- orthorhombic strontium zinc sulfide (Sr2ZnS3) (Pnma): derived from HSE06, and from the study of self-trapping (r2SCAN, with the carrier's self-interaction removed), with any spin-orbit correction calculated bandgap with any SOC correction, minus the depth of the hole polaron level 2.80 eV
- orthorhombic yttrium molybdenum carbide (YMoC2) (Pnma), (100)-oriented surface: PBEsol specific surface energy 2.2 J m-2